Computed values

W3MoS6Se2 (Cm, monoclinic), +1.6% strain along [001], no Poisson relaxation | r²SCAN (remark: doubtful) | effective mass of electrons 0.55 m0
MoWS2Se2 (Pm, monoclinic), (001) plane strained biaxially by -4.5% | LDA (remark: doubtful) | effective mass of electrons 0.41 m0
Ta2PbLi2O7 (I4/mmm, tetragonal) | PBE | effective mass of electrons 0.46 m0
WS2 (P63/mmc, hexagonal) | PBE+D3(BJ) | effective mass of electrons 0.50 m0
Zn2CdMgTe4 (Cm, monoclinic) | PW91 | effective mass of electrons 0.10 m0
InAlGa2O6 (R3, rhombohedral), at a pressure of 4 GPa | PBEsol | effective mass of electrons 0.26 m0
Ga2YN3 (Immm, orthorhombic) | PBEsol | effective mass of electrons 0.12 m0
InSc2Y3N6 (P2/m, monoclinic), -0.75% [100] uniaxial strain | PW91 | effective mass of electrons 0.26 m0
beta-Si3N4, (11-20) plane strained biaxially by +1% | PBEsol | effective mass of electrons 0.50 m0; vs experiment: Si3N4 (amorphous): electron mass = 0.5 m_e (film, approximate value)
AgYCs2F6 (Fm-3m, cubic), +4.5% biaxial strain parallel to (110), zero out-of-plane strain | r²SCAN | effective mass of electrons 0.60 m0
TiO2 (P42/nmc, tetragonal), at a pressure of 8 GPa | rSCAN | effective mass of electrons 0.75 m0; vs experiment: TiO2 (anatase, I41/amd) at ambient pressure: electron mass = 1 m_e (single crystal)
B4N3P (R-3m), +1.5% shear strain between [1-100] and [11-20] | r2SCAN+D3(BJ) | effective mass of electrons 0.70 m0
Y2SnSiO7 (Cm) | r²SCAN | effective mass of electrons 0.52 m0
Zr2PbBaO6 (Pmm2, orthorhombic), [001]–[100] shear strain: +6.75% | PBE | effective mass of electrons 0.66 m0
PbSi4C5 (R3m, rhombohedral) | r²SCAN | effective mass of electrons 0.43 m0
ordered Ga0.625Al0.375Se (P3m1, trigonal), (0001) plane strained biaxially by +2% | PBE+D3(BJ) | effective mass of electrons 0.12 m0